{"compound": "hexagonal Fe₂B₃", "space_group": "P6₃/mmc, no. 194", "method": "r²SCAN", "magnetization M [μB per atom]": 0.0}
{"compound": "monoclinic Na₃LiBe₂F₈", "space_group": "C2/c, no. 15", "method": "r²SCAN", "magnetization M [μB per atom]": 0.0}
{"compound": "rhombohedral Zn₃In₂O₆", "space_group": "R3m, no. 160", "method": "r²SCAN", "magnetization M [μB per atom]": 0.0}
{"compound": "rhombohedral GaAl₃O₆", "space_group": "R3, no. 146", "method": "r²SCAN", "magnetization M [μB per atom]": 0.0}
{"compound": "spinel Cd₂SiO₄", "method": "HSE", "magnetization M [μB per atom]": 0.0}
{"compound": "monoclinic LaCuS₂", "space_group": "P2₁/c, no. 14", "method": "r²SCAN", "magnetization M [μB per atom]": 0.0}
{"compound": "orthorhombic Ga₂AlSb₃", "space_group": "Imm2, no. 44", "method": "r²SCAN", "magnetization M [μB per atom]": 0.0}
{"compound": "NaAg2HS2", "space_group": "P3m1", "method": "r²SCAN", "magnetization M [μB per atom]": 0.0}
{"compound": "BeBrCl", "space_group": "Cmc21", "method": "r2SCAN+rVV10", "magnetization M [μB per atom]": 0.0}
{"compound": "orthorhombic BaSn₂Ge₄", "space_group": "Cmcm, no. 63", "method": "r2SCAN+rVV10", "magnetization M [μB per atom]": 0.0}
{"compound": "cubic TlPb₃Te₃I", "space_group": "Pm-3m, no. 221", "method": "r2SCAN+rVV10", "magnetization M [μB per atom]": 0.0}
{"compound": "tetragonal Sc₂Mg₃Cd₃", "space_group": "P-4m2, no. 115", "method": "r²SCAN", "magnetization M [μB per atom]": 0.0}
{"compound": "orthorhombic Ca₂MgP₂", "space_group": "Cmc2₁, no. 36", "method": "r²SCAN", "magnetization M [μB per atom]": 0.0}
{"compound": "HoPd2Pb", "space_group": "Pmmn", "method": "r²SCAN", "remark": "4f moments left out", "magnetization M [μB per atom]": 0.0}
{"compound": "Rb3CuSe2", "space_group": "R-3c", "method": "r2SCAN+rVV10", "magnetization M [μB per atom]": 0.0}
{"compound": "monoclinic HgPtS₂", "space_group": "C2/m, no. 12", "method": "r2SCAN+rVV10", "magnetization M [μB per atom]": 0.0}